DFT results

Compound, Theory, Remark, Result
gas-phase dissociation Bi(vinyl)3⁺ → Bi(vinyl)2 + C2H3⁺, ωB97M-V//ωB97X-D3(BJ), not checked against measurements, dissociation energy at 0 K 2.89 eV
cyclic surface species [CH2CH2CH2CH2CH] on the Si termination of TaSi2(10-12), optB88-vdW//rev-vdW-DF2, the same calculation in rev-vdW-DF2 missed its lab check, formation energy (against CH4(g) and H2(g)) 3.17 eV